DFT results

crystal; system; functional; remark; reaction energy (each species adsorbed separately) [eV]
transfer of one chlorine atom from SiH3Cl* to the surface, leaving SiH3*, on Ni/Si-terminated NiSi(111) with Si preadsorbed at an areal density of 2.6 nm⁻²; 1.16 nm² cell; r2SCAN+rVV10//rev-vdW-DF2; not checked against measurements; -0.91
CH3C* dissociation into CH3* and C* on Ru(10-15); -; RPBE//rev-vdW-DF2; not checked against measurements; -0.13